Simulation summary

Compound, Space group, System, Theory, Remark, Result
"SiCl4(ads) → SiCl3(ads) + Cl(ads) on Mo3Si(110) (Si termination, Si precoverage 5.9 nm⁻²)", -, slab area 1.35 × 10⁻¹⁴ cm² per cell, r2SCAN+rVV10//rev-vdW-DF2, the same calculation in rev-vdW-DF2 missed its lab check on clean surfaces' barriers, activation barrier from the adsorbed reactant 1.21 eV; reverse activation barrier from the separately adsorbed products 1.02 eV; energy of the transition state relative to the gas-phase reactant 0.79 eV
near-interface O vacancy in a-SiO2/β-Ga2O3(-201), -, "6.1 Å into the β-Ga2O3 from interface 1, total charge 0, reaction: the O vacancy + H2 → 2 H on its cations", r2SCAN, one path at one site in one model; the H2 is bound to the site; the start is hardly a minimum; not checked against measurements, forward barrier 0.02 eV; reaction energy (final less initial state) -1.61 eV
dicobalt hexacarbonyl tert-butylacetylene adsorbed on a free monolayer of WS2, -, "intact molecule, surface coverage 0.72 nm^-2", ωB97M-V//r2SCAN+rVV10, not checked against measurements, adsorption energy (negative if bound) -0.94 eV
polar orthorhombic hafnium oxide, "Pca21, No. 29", "H_{i}-Mg_{Hf} associate, charge 0, spin 1/2, about C1 symmetry, nucleus: O with 3 Hf at 2.02 to 2.21 Å, 2.6 Å from the atom with the most spin", PBEsol on HSE06 geometries, this charge is never the stable one; the electron may be partly the host's own, isotropic ¹⁷O hyperfine coupling a -9.13 MHz; axial ¹⁷O hyperfine coupling b (A∥ = a + 2b) -17.1 MHz; quadrupole coupling eQVzz/h of ¹⁷O 1.75 MHz; net spin on the atom (in its Voronoi cell) 0.108 electrons
Si3N4 on (111)-oriented Si, -, N atom (bonded to 1 H at 1.01 Å and 2 Si at 1.76 to 1.77 Å; 2.4 Å from the defect's centre; 1.2 Å into the amorphous Si3N4 from the interface) at an N vacancy (charge -1; 2.2 Å into the amorphous Si3N4 from the interface) in a stack, PBEsol ΔSCF on HSE06 geometries, atoms' shifts narrowly missed their lab check; one small model of the interface, core-level N 1s binding-energy shift (relative to the same atom without the defect) -0.30 eV; initial-state part of the N 1s shift (relative to the same atom without the defect) -0.11 eV; final-state (screening) part of the N 1s shift (relative to the same atom without the defect) -0.19 eV
rutile tin dioxide, -, "Zn_{Sn}-Zn_{Sn} associate, charge -3, spin 1/2, about Cs symmetry, nucleus: Sn with 6 O at 2.00 to 2.10 Å, 2.1 Å from the atom with the most spin", HSE06, -, net spin on the atom (in its Voronoi cell) -0.007 electrons; net s spin on the atom (in its PAW sphere) -0.005 electrons; net p spin on the atom (in its PAW sphere) -0.008 electrons; net d spin on the atom (in its PAW sphere) -0.001 electrons; net f spin on the atom (in its PAW sphere) 0.002 electrons
4H-silicon carbide, -, "C_{Si}-C_{Si} associate, 4H polytype, charge +1, spin 1/2, on the quasi-cubic site of Si and the quasi-cubic site of Si, about C1 symmetry, nucleus: Si with 4 C at 1.87 to 1.90 Å, 1.9 Å from the atom with the most spin", HSE06, -, net spin on the atom (in its Voronoi cell) 0.007 electrons; net s spin on the atom (in its PAW sphere) -0.004 electrons; net p spin on the atom (in its PAW sphere) -0.009 electrons; net d spin on the atom (in its PAW sphere) 0.011 electrons
"hydroxylated anatase TiO2(001), with 4.7 terminal OH per nm²", -, "O atom (bonded to H and C; accepting an H bond from O, donating 2 H bonds to O) of intact adsorbed acetylacetone (enol), coverage 0.78 per nm²", PBEsol ΔSCF on r2SCAN+rVV10 geometries, the real surface's full reconstruction is left out, "core-level O 1s binding energy (from the vacuum level of the adsorbate-free surface, calibrated to one measured line) 538.98 eV; core-level O 1s binding-energy shift (relative to the substrate's own line) 3.29 eV"
O_i near the a-Al2O3/a-SiO2 interface, -, "0.5 Å into amorphous Al2O3 from interface 2, bonded to 1 O + 1 Si at charge +1 and to 1 Al + 1 Si at charge -2", HISS, one site in one model; the defect moves or rebonds away from this site; the same calculation in HSE06 missed its lab check, transition level above valence band of amorphous Al2O3 (0/-1) 2.57 eV; transition level above valence band of amorphous Al2O3 (-1/-2) 2.67 eV
reaction Hf(MeCp)2N* + H* → Hf(MeCp)N* + MeCpH* on Hf/N-terminated HfN(100), -, MeCpH: 1-methylcyclopentadiene, optB88-vdW//rev-vdW-DF2, "this method puts whole depositions too far uphill; an adsorbate's ring lies on the surface, and has nearly left its metal", reaction energy (each species adsorbed separately) 0.73 eV
"Ge/AlN(10-10) (single adatom, bare surface)", -, -, transition-state theory on HSE06//r2SCAN+rVV10 with r2SCAN+rVV10's prefactor, the same calculation in r2SCAN+rVV10 missed its lab check on barriers; assumes that the spin changes freely along the path, rate per path of hopping in the second easiest direction (25 °C) 3.7e-15 s⁻¹; rate per path of hopping in the second easiest direction (100 °C) 1.2e-09 s⁻¹; rate per path of hopping in the second easiest direction (250 °C) 0.0023 s⁻¹; rate per path of hopping in the second easiest direction (400 °C) 7.1 s⁻¹
Al(CH3CH(CH2)CH3)2(EtCp) adsorbed on Al-terminated NiAl(100), -, -, rev-vdW-DF2, "a bond is so stretched that an adsorbate may be little more than its pieces; an adsorbate's ring lies on the surface, and has nearly left its metal; some starts fell apart, so it may be short-lived", zero-point energy change on adsorption -0.14 eV; work function change on adsorption (one adsorbate per 1.49 nm²) -0.21 eV; highest harmonic wavenumber of the adsorbate 3006 cm-1
reaction Ru(chd)(CO)3(g) + 2 O2(g) → Ru(s) + C6H6(g) + 3 CO2(g) + H2O(g), -, "chd: 1,3-cyclohexadiene", CCSD(T) with measured sublimation enthalpies, -, reaction enthalpy at 298 K -9.57 eV
interstitial fluorine at the (011) twin boundary in C54 TiSi2, -, "1 solute atom per 1.13 nm², axes chosen with a < b < c", RPBE, not checked against measurements; the fracture surfaces are metastable; may depend strongly on the coverage, Rice-Wang change in the work of separation per solute atom (negative if embrittling) (solute left where the cleavage finds it) -3.63 eV
β-Si3N4(0001) with 6.0 NH2 and 6.0 NH per nm², -, "band of the N-H stretch of weakly hydrogen-bonded NH2 bonded to Hf and Si (mixed with the antisymmetric N-H stretch of hydrogen-bonded NH2 bonded to Hf and Si; the higher in wavenumber of 2 such; one mode per cell) at the reacting site after the step N-H* + HfI4 → N-HfI3* + HI, 1.5 nm² cell", rev-vdW-DF2, the product may have lower forms, mean length of the stretching bonds 1.026 Å
reaction [Al(CH3)2Cl]2(g) + 1/3 [CuI]3(g) → Cu(s) + Al(CH3)2I(g) + Al(CH3)Cl2(g) + CH3(g), -, -, CCSD(T) with measured sublimation enthalpies, -, reaction enthalpy at 298 K 2.57 eV